1. Pb4SnS3Te2 [No. 107]: DFT-LDA formation enthalpy -0.4 eV/atom
2. GeSSe, two-dimensional structure: HSEsol (remark: doubtful: the step to a band edge, which was taken from another method's bands, may not hold here) E_vac − E_CBM 5.7 eV
3. In3BN4 [P3m1]: GGA-PBE (remark: without LO-TO splitting) highest Γ-point phonon frequency 1136 1/cm
4. Ba2ZrTiO6 [Fm-3m], -1% uniaxial strain along [111]: GGA-PBE (remark: doubtful: the result may have an error that comes from the set-up or the analysis) average electron effective mass 0.63 m_0
5. TiMoSi4 [F222], +4.5% uniaxial strain along [001], other dimensions held: GGA-PBE avg. NN distance rNN 2.584 Å, minimum first-shell coordination distance d_min of Ti 2.634 Å, largest Ti–ligand distance in the first coordination shell 3.266 Å
6. ZnCu3O4 [I4mm]: PBE+D3(BJ) ρ 5.626 g/cc, avg. NN distance rNN 1.945 Å, length of lattice vector a 5.458 Å, c 6.341 Å, mean distance between the copper site and the 4 closest atoms 1.943 Å
7. Ta2Ru2IrCo3 [C2/m], -0.75% biaxial strain in the (001) plane: GGA-PBEsol largest Ru–ligand distance in the first coordination shell 2.664 Å, strain perpendicular to the (001) plane 0.423 %
8. Hf2SSe2Te, two-dimensional structure: optB86b-vdW (remark: doubtful) vacuum work function 5.2 eV
9. SnSSe, two-dimensional structure, biaxial strain ε∥ = +3%: GGA-PBE orientationally averaged effective hole mass (harmonic average) 0.600 m_0, strain-induced change in total energy 16.75 meV atom⁻¹, average in-plane stress σ2D (+ tensile, − compressive) 2.047 N/m
10. Ti2P4Te [No. 187]: DFT-LDA cell volume per atom 23 Å3/atom
11. LaCuSTe [No. 14], biaxial ε∥ = -0.75%, (010) plane: r²SCAN orientationally averaged effective hole mass (harmonic average) 0.348 m_0, strain-induced change in total energy 1.140 meV atom⁻¹, average in-plane normal stress (+ tensile, − compressive) -0.871 GPa
12. NbSeTe [No. 156], biaxial ε∥ = +2.25%, (0001) plane: PBE+D3(BJ) cell volume per atom 23 Å3/atom